Computed values

IrPt23Ag8 (P4/mmm) / DFT-r2SCAN / D(E) averaged from about 0.4 eV below to about 0.4 eV above EF: 0.800 states/eV per atom
Ir2Co5Ni3 (Cm), neutral Ir vacancy (next to 4 Co, 3 Ir and 5 Ni), 30-atom cell / DFT-r2SCAN / D(E) averaged from about 0.4 eV below to about 0.4 eV above EF: 0.942 states/eV per atom / spin polarization near the Fermi level: -50.88 % / net spin magnetisation per cell: 38.17 μB / largest local magnetic moment (spin contribution): 2.029 μB